First-principles data

r2SCAN meta-GGA gives RhIrCu in #186 an EFG V<sub>zz</sub> (Ir) of 6.55 ×10²¹ V/m², an EFG asymmetry parameter η at the Ir site of 0.00, an Ir quadrupolar coupling constant C<sub>Q</sub> (absolute value) of 129 MHz and a highest-frequency Ir NQR line of 64.6 MHz.
r2SCAN+rVV10 predicts that 197Au Mössbauer spectroscopy of AuSn<sub>2</sub>Te in #160 has a gold quadrupole splitting Δ of -0.79 mm/s, an EFG V<sub>zz</sub> (Au) of -7.46 ×10²¹ V/m² and an EFG asymmetry parameter η at the Au site of 0.00.
r2SCAN+rVV10 with HSE06 band edges predicts that an oxygen-on-tellurium antisite in Ba<sub>2</sub>OTe in #129 (in the growth that favours it most) has a defect formation energy of the +1 charge state for E<sub>F</sub> at the valence band edge of 1.51 eV, a defect formation energy of the 0 charge state for E<sub>F</sub> at the valence band edge of 1.82 eV, a defect formation energy of the -1 charge state for E<sub>F</sub> at the valence band edge of 4.73 eV and a defect formation energy of the -2 charge state for E<sub>F</sub> at the valence band edge of 7.90 eV.
r2SCAN meta-GGA predicts that a neutral Ga vacancy in 2H-CuGaO2 in P63/mmc (Ga-rich) (remark: ends as Cu on Ga's site, 4.5 Å from a vacancy of Cu) has an energy of formation of 4.36 eV.
r2SCAN with HSE06 band edges predicts that Mn on Sr's site in Sr2O(CN2) in R-3m has an ε(2+/+) − E<sub>v</sub> of 0.84 eV and an E<sub>c</sub> − ε(2+/+) of 4.08 eV.
r2SCAN+SOC predicts that HfMo<sub>2</sub>Fe<sub>9</sub> in #166 has a magnetocrystalline anisotropy coefficient of -0.52 MJ/m³ and an E<sub>MCA</sub> of -0.057 meV per magnetic atom.
r2SCAN meta-GGA predicts that Au<sub>2</sub>GaBi in #59 has a universal anisotropy index A^U of 1.6.
G0W0@r2SCAN predicts that PbVO<sub>2</sub>(SeO<sub>3</sub>)F in #61 (on the r2SCAN structure) has a calculated direct band gap of 4.69 eV.
r2SCAN+rVV10 gives a SiO<sub>2</sub>(101) (I-42d)/rhombohedral NaNO<sub>3</sub>(0001) stack a work of separation of 0.81 J m-2 and an interface dipole barrier of -0.11 eV.
HSE06+SOC gives TlHgAsS<sub>3</sub> in #64 an undoped a-axis Seebeck coefficient at 900 K of -63 uV/K and an intrinsic c-axis thermopower at 900 K of -1000 uV/K.
HSE06+SOC predicts that mobile holes (h⁺) in La<sub>4</sub>YN<sub>5</sub> in #79 has a thermoelectric power at 900 K and a carrier density of 1e+18 cm⁻³ of 514 uV/K, a thermoelectric power at 900 K and a carrier density of 1e+19 cm⁻³ of 534 uV/K, a thermoelectric power at 900 K and a carrier density of 1e+20 cm⁻³ of 342 uV/K and a thermoelectric power at 900 K and a carrier density of 1e+21 cm⁻³ of 166 uV/K.
r2SCAN meta-GGA gives 197Au Mössbauer spectroscopy of Ni<sub>3</sub>Au<sub>2</sub>Ga<sub>2</sub> in #166 a gold quadrupole splitting Δ of -1.02 mm/s, an EFG V<sub>zz</sub> (Au) of -9.58 ×10²¹ V/m² and an EFG asymmetry parameter η at the Au site of 0.00.
r2SCAN meta-GGA gives 193Ir Mössbauer spectroscopy of Ca<sub>3</sub>IrGa<sub>3</sub>Ge<sub>2</sub> in #189 an iridium quadrupole splitting Δ of -1.75 mm/s, an EFG V<sub>zz</sub> (Ir) of -11.4 ×10²¹ V/m² and an EFG asymmetry parameter η at the Ir site of 0.00.
r2SCAN+SOC gives Rh4Cu3Ge in I4/mmm a magnetocrystalline anisotropy coefficient of -0.058 MJ/m³ and an E<sub>MCA</sub> of -0.0094 meV per magnetic atom.
r2SCAN+SOC gives TlCuHfSe<sub>3</sub> in #63 (remark: The undoped crystal's own electrons and holes change the coefficient by 10 μV/K or more up to 10¹⁸ per cm³ at 600 K and up to 10¹⁹ at 900 K, and the second set's often at heavier doping and lower temperature too. Those values hang on the gap, and on giving electrons and holes the same relaxation time. r2SCAN usually makes a gap too narrow. HSE06 gives these bands a gap of 1.19 eV) an intrinsic a-axis conductivity per unit relaxation time (σ<sub>a</sub>/τ) at T = 300 K of 1.4e-05 ×10¹⁸ per Ω m s and an intrinsic electrical conductivity in the b direction divided by the relaxation time at 300 K of 4.8e-07 ×10¹⁸ per Ω m s.
r2SCAN+SOC gives MnN in #194 an orbital magnetic moment of manganese with spins along the a axis of -0.005 μB and a m<sub>orb</sub>(Mn) for M ∥ [120] of -0.004 μB.
HSE06+SOC gives Ca3Al2Si2 in Immm an undoped thermopower S at 900 K with relaxation time inversely proportional to the DOS of -4 uV/K.
r2SCAN meta-GGA gives 197Au Mössbauer spectroscopy of LiAuF<sub>6</sub> in #148 a gold quadrupole splitting Δ of 0.01 mm/s, an EFG V<sub>zz</sub> (Au) of 0.115 ×10²¹ V/m² and an EFG asymmetry parameter η at the Au site of 0.00.
r2SCAN+rVV10 shifted to the HSE06 gap gives C<sub>14</sub>H<sub>16</sub>N<sub>2</sub>O in #2 an Abbe no. of 8.9.
HSE06 hybrid DFT predicts that Sr<sub>3</sub>BO<sub>5</sub> in #140 has a calculated E<sub>gap</sub> of 0.40 eV.
r2SCAN meta-GGA gives the neutral lanthanum vacancy in CaLaPtGe<sub>2</sub> in #12 (La-rich) (remark: ends as Ca on La's site, 4.4 Å from a vacancy of Ca) a Δμ<sub>tot</sub> of 0.0 μB.
r2SCAN meta-GGA gives K2IrH2F8 in P21/c an abs(m<sub>spin</sub>) on Ir (SOC) of 0.24 μB and a net spin moment with SOC of 0.15 μB per formula unit.
r2SCAN meta-GGA gives the amorphous Ti<sub>0.9</sub>P<sub>0.1</sub>O<sub>2.05</sub>–GaN interface (remark: a learned potential made the glass) an insulator density of 2.857 g cm⁻³ and an ion-clamped dielectric constant of the insulator of 3.856.
r2SCAN meta-GGA gives Y<sub>5</sub>Co<sub>2</sub>Ir in #140 an EFG asymmetry parameter η at the Co site of 0.15, an EFG V<sub>zz</sub> (Ir) of -19.2 ×10²¹ V/m² and an EFG asymmetry parameter η at the Ir site of 0.28.
r2SCAN meta-GGA gives Nb<sub>2</sub>AuC in #166 an EFG V<sub>zz</sub> (Au) of -30.0 ×10²¹ V/m² and an EFG asymmetry parameter η at the Au site of 0.00.
r2SCAN with HSE06 band edges predicts that a nitrogen-for-oxygen substitution in BaMgO<sub>2</sub> in #63 (site 4c at 0 0.69 0.25, in the growth that favours it most) has a defect formation energy of the +1 charge state for E<sub>F</sub> at the valence band edge of -0.07 eV.
r2SCAN meta-GGA predicts that Sc<sub>4</sub>CoNi<sub>2</sub>Au in #166 has an EFG V<sub>zz</sub> (Ni) of 0.11 ×10²¹ V/m².
r2SCAN meta-GGA gives Co7Ni9 in Pm-3m a mean Bader effective charge Q<sub>B</sub> of Co of 0.17 e and a mean Bader effective charge Q<sub>B</sub> of Ni of -0.14 e.
HSE06+SOC gives Mg<sub>2</sub>Ga<sub>2</sub>Se<sub>5</sub> in #164 an intrinsic charge-carrier density (n<sub>i</sub>, 600 K) of 1.3e+14 cm^-3.
r2SCAN meta-GGA gives Ba6MgIn in I4/mmm a universal anisotropy index A^U of 0.27.
r2SCAN+rVV10 with HSE06 band edges gives a gadolinium-for-lanthanum substitution in La<sub>2</sub>MgZnTe<sub>5</sub> in #36 (site 4a at 0 0.13 0.38, in the growth that favours it most) a ΔH<sub>f</sub> (E<sub>F</sub> = E<sub>VBM</sub> + E<sub>g</sub>/2) of 0.22 eV.
r2SCAN meta-GGA predicts that Ba4Pt2Ga3 in C2/m has an EFG V<sub>zz</sub> (Pt) of 20.6 ×10²¹ V/m² and an EFG asymmetry parameter η at the Pt site of 0.04.